transition-state theory on RPBE with PBEsol's prefactor run on lone rhodium adatom at an A step on Rh(111) whose edge has zinc in every second site (remark: the same calculation in r2SCAN+rVV10 missed its lab check on barriers; the added element's arrangement is assumed; the prefactor is assumed, and may be tenfold off; only a scale, as the barrier is under 3 kT) finished: terrace diffusion hop rate per path at 400 °C = 5e+11 s⁻¹
transition-state theory on RPBE with PBEsol's prefactor run on Cr monomer at an A step (square microfacet) on Pd(111) (remark: the same calculation in r2SCAN+rVV10 missed its lab check on barriers; the slab's magnetism may be an artefact; only a scale, as the barrier is under 3 kT) finished: terrace diffusion hop rate per path at 25 °C = 1.4e+11 s⁻¹, terrace diffusion hop rate per path at 100 °C = 2.4e+11 s⁻¹, terrace diffusion hop rate per path at 250 °C = 4.6e+11 s⁻¹, terrace diffusion hop rate per path at 400 °C = 6.5e+11 s⁻¹
transition-state theory on RPBE with PBEsol's prefactor run on single Ru adatom at an Ni-decorated B step of Ru(0001) (triangular microfacet, Ni in every third edge site) (remark: the same calculation in r2SCAN+rVV10 missed its lab check on barriers; functionals disagree on its spin; the added element's arrangement is assumed) finished: terrace diffusion hop rate per path at 25 °C = 15 s⁻¹, terrace diffusion hop rate per path at 100 °C = 2800 s⁻¹, terrace diffusion hop rate per path at 250 °C = 1.1e+06 s⁻¹, terrace diffusion hop rate per path at 400 °C = 3.2e+07 s⁻¹
transition-state theory on PBEsol with r²SCAN+rVV10's prefactor run on Sb monomer at an A step (square microfacet) on Al(111) (remark: the same calculation in r2SCAN+rVV10 missed its lab check on barriers) finished: terrace diffusion hop rate per path at 25 °C = 1.2e+09 s⁻¹, terrace diffusion hop rate per path at 100 °C = 5.6e+09 s⁻¹, terrace diffusion hop rate per path at 250 °C = 3e+10 s⁻¹, terrace diffusion hop rate per path at 400 °C = 7.8e+10 s⁻¹